At the DFT-HSE06 level, triclinic Ca₅Cr₃O₁₃ (space group P1) shows a maximum absolute local magnetic moment on Cr (atomic-sphere integration) of 0.77 μ_B.
At the DFT-r2SCAN level, tetragonal CaMg₆Ga₂ (space group P4/mmm) shows a width of the hyperbolic frequency range of 0.00 eV and an avg. Im ε_inter for λ from 800 to 2500 nm of 50.